Simulation summary

We ran the bands' velocities (r2SCAN, with PBEsol's spin-orbit correction) on SnPd$_2$K$_2$ in Immm (spin-orbit: if heavy) and found that its Drude plasma frequency calculated with r2SCAN is 4.27 eV. We ran DFT-r2SCAN on Sc$_5$CS$_4$ in I4/m and found that its Drude plasma frequency calculated with r2SCAN is 4.59 eV, its ρ(300 K) for 8 nm × 8 nm wire from r2SCAN is 32.0 micro-ohm cm, its phonon-limited resistivity at 77 K from the Ziman formula (r2SCAN) is 2.63 micro-ohm cm, its r2SCAN Drude scattering time τ at 300 K is 9.5 fs, its phonon-limited (1/ρ)(dρ/dT) at T = 300 K from r2SCAN is 0.398 % per K and its ρ$_{max}$/ρ$_{min}$ over crystal directions in r2SCAN is 1.13. When AlTi4N3 in P63/mmc is calculated with DFT-r2SCAN, the Drude plasma frequency calculated with r2SCAN is 1.66 eV, the ρ(300 K) for 8 nm × 8 nm wire from r2SCAN is 99.6 micro-ohm cm, the phonon-limited resistivity at 77 K from the Ziman formula (r2SCAN) is 2.60 micro-ohm cm, the r2SCAN Drude scattering time τ at 300 K is 39.3 fs, the phonon-limited (1/ρ)(dρ/dT) at T = 300 K from r2SCAN is 0.464 % per K and the ratio of the largest to the smallest principal resistivity is 1.05. When Ta$_3$ZrC$_4$ in Cmmm (spin-orbit: if heavy) is calculated with the bands' velocities (r2SCAN, with PBEsol's spin-orbit correction), the Drude plasma frequency calculated with r2SCAN is 6.53 eV.